Calculations on orthorhombic La<sub>2</sub>TiO<sub>5</sub> (001) with an orthorhombic HfGe<sub>2</sub> (010) overlayer with r2SCAN+rVV10 yield a shortest interatomic distance across the interface of 2.00 Å and an interface dipole potential of 1.80 eV.

With r2SCAN with HSE06 band edges, we obtain for the AlP (001)–Ni<sub>2</sub>Si interface (remark: this method failed a lab check: a barrier's change between two contacts on one III–V crystal; this method failed a lab check: a barrier's change between two nitrides or other such compounds on Si or Ge) a Φ<sub>Bn</sub> of 0.69 eV and a Φ<sub>Bp</sub> of 1.56 eV.

With r2SCAN with HSE06 band edges, we obtain for the CdZnTe<sub>2</sub> (001)–MoRh<sub>3</sub> interface (remark: this method failed its lab check) a Φ<sub>Bn</sub> of 1.28 eV and a Φ<sub>Bp</sub> of 0.19 eV.

With r2SCAN with HSE06 band edges, we obtain for the O-terminated diamond (001)–ZrC interface (remark: this method failed its lab check) a Φ<sub>Bn</sub> of 2.94 eV and a Φ<sub>Bp</sub> of 2.36 eV.

With r²SCAN, we obtain for Re in the Rh matrix (T = 500 K) a Gibbs energy of GB segregation of -0.156 eV, a solute segregation energy at the strongest trapping site of -0.154 eV and an excess volume per solute atom of 0.686 Å^3.

Calculations on Fm-3m Rh(100) on P21/c NdSe2(100) with r2SCAN+rVV10 with HSE06 band edges (remark: this method failed a lab check: a barrier's change between two metals on one substrate; 4f levels left out) yield a Φ<sub>Bn</sub> of -0.04 eV and a Φ<sub>Bp</sub> of 0.48 eV.

Calculations on cubic Rb2PtCl6 (100) covered by ε-ZnO2H2 (001) with r2SCAN+rVV10 with HSE06 band edges yield a valence band discontinuity ΔE<sub>v</sub> (positive if higher in ZnO<sub>2</sub>H<sub>2</sub>) of -0.21 eV and a conduction band discontinuity ΔE<sub>c</sub> (positive if higher in ZnO<sub>2</sub>H<sub>2</sub>) of 1.70 eV.

With r2SCAN+rVV10, we obtain for cubic Ni (111) with a hexagonal Si<sub>3</sub>N<sub>4</sub> (0001) overlayer (remark: this method missed its lab check) a static relative permittivity of the film normal to the interface of 7.78.

With r²SCAN, we obtain for the α-Ga<sub>2</sub>O<sub>3</sub> (11-20)–MoPt<sub>2</sub>Si<sub>3</sub> interface an interface energy E<sub>int</sub> of -0.97 J/m2.

With r2SCAN+rVV10, we obtain for HfO<sub>2</sub> (110) [Pca2<sub>1</sub>] with an orthorhombic CaTi<sub>2</sub>O<sub>4</sub> (001) overlayer a shortest interatomic distance across the interface of 1.92 Å and an interface dipole potential of 0.41 eV.

With r2SCAN+rVV10, we obtain for P63/mcm Y5Ge3(0001) on P3112 V6C5(0001) a work of separation of 3.39 J/m2, a shortest interatomic distance across the interface of 1.94 Å and a contact potential across the interface of -1.65 eV.

Calculations on the 3C-SiC (110)–Au<sub>3</sub>In interface with r2SCAN with HSE06 band edges (remark: this method failed its lab check) yield a Φ<sub>Bn</sub> of 0.68 eV and a Φ<sub>Bp</sub> of 1.54 eV.